First-principles data

compound  system  theory  remark  result
clean Mo(110)  reaction C6H6N* + H2 → aniline + H* at a full inhibitor layer of aniline (bound by aniline → C6H6N* + ½ H2; 2.6 per nm²), simulation cell cross-section 1.54 nm²  r2SCAN+rVV10  -  H–N separation at the saddle point for the bond that forms 1.53 Å; H-H distance at the transition state, for a bond that the reaction breaks 1.92 Å; N-Mo interatomic distance at the TS geometry (shorter of two bonds broken in the reaction) 2.14 Å; nitrogen–molybdenum distance in the transition state for the longer of the two such bonds broken in the reaction 2.51 Å; C-Mo interatomic distance at the TS geometry (min. of 9 bonds broken in the reaction) 2.18 Å; longest of the 9 scissile C–Mo bond lengths in the TS geometry 2.65 Å
gas-phase reaction [La(iPr)3]2 → 2 La(iPr)3  -  PBE0-D3(BJ)  not checked against measurements  298 K dissociation enthalpy 151.1 kJ mol⁻¹; ΔS(298 K, 1 bar) for the reaction 207 J/(mol K)